Simulation summary

CO overlayer on Mo(321), 1.11 nm² surface supercell by rev-vdW-DF2 (remark: the surface itself rearranges; at best metastable in rev-vdW-DF2) -> Φ at 17.1 adsorbates per nm² 6.20 eV, average Bader charge per adsorbate at a coverage of 17.1 nm⁻² -0.57 e
hexagonal Ru (space group P6₃/mmc), unsupported (0001) film with a thickness of 0.64 nm, made, 3 atomic planes, ordered array of 7.9 O adatoms per nm² on the upper surface by PBEsol on rescaled r2SCAN geometries (remark: this method missed its lab check on elements' work functions) -> (Φ_top + Φ_bottom)/2 5.35 eV
initially clean Cu(100) after adsorption of 11.8 O atoms per nm², surface unit cell of 1.01 nm² by rev-vdW-DF2//r2SCAN+rVV10 (remark: a rebuilt layer, which a real surface needn't reach; r2SCAN+rVV10 missed its lab check on level shifts) -> WF 5.24 eV, work function change relative to the unmodified surface 0.48 eV